Calculated properties

compound; symmetry; system; method; density of states within about 0.2 eV of the Fermi energy [states/eV per atom]
(100) ruthenium(IV) oxide surface; P4_2/mnm, No. 136; 6.7 Å thick; PBEsol; 0.687
La2IrGe; -; (100)-oriented film, approximately 11 Å thick, indexed in the ordered unit cell, with Y on the outermost La sites; vdW-DF3-opt2; 0.969